DFT results

[DFT-r2SCAN] GeBiInSe4, two-dimensional crystal (remark: doubtful): electron affinity χ = 5.27 eV
[SevenNet-0 (machine-learned potential)] LiSrLaZr3O9 (P3m1): lowest ω_opt(Γ) (< 0 if imaginary) = -168.2 cm-1
[DFT-PBEsol] LaNi2Ge2 (I4/mmm), +0.5% uniaxial strain parallel to [001]: lowest ω_opt(Γ) (< 0 if imaginary) = 27.14 cm-1
[rigid-ion Morse (force field)] Sr2CaO3 (P-3m1), +1.2% biaxial strain in the (0001) plane: cell volume per atom = 16.0 Å3/atom